Simulation summary

Ti$_3$SiN$_2$ (P6$_3$/mmc, hexagonal) by Meep, on r²SCAN -> photomask dense-line image contrast 96.5 %, mask-induced best-focus difference between two pitches 5.6 nm
LaPtSn (P-62m) by Meep, on r²SCAN -> photomask dense-line image contrast 92.6 %, mask-induced best-focus difference between two pitches 11.8 nm
BaPd2As2 (P4/mmm) by Meep, on r²SCAN+rVV10 -> photomask dense-line image contrast 97.6 %, mask-induced best-focus difference between two pitches 6.2 nm
In$_3$Se$_2$S$_2$ (C2/m, monoclinic) by Meep, on r²SCAN+rVV10 with the gap of HSE06 -> photomask dense-line image contrast 96.2 %, mask-induced best-focus difference between two pitches 5.7 nm
Mn$_2$CoAl (F$\bar{4}$3m, cubic) by Meep, on r²SCAN -> photomask dense-line image contrast 95.9 %, mask-induced best-focus difference between two pitches 6.2 nm
SrZn (Cmcm, orthorhombic) by Meep, on r²SCAN -> photomask dense-line image contrast 95.7 %, mask-induced best-focus difference between two pitches 13.9 nm
In2BiSb (I-42d) by Meep, on r²SCAN+rVV10 -> photomask dense-line image contrast 92.9 %, mask-induced best-focus difference between two pitches 16.4 nm
YIrGe (Pnma, orthorhombic) by Meep, on r²SCAN -> photomask dense-line image contrast 96.7 %, mask-induced best-focus difference between two pitches 5.9 nm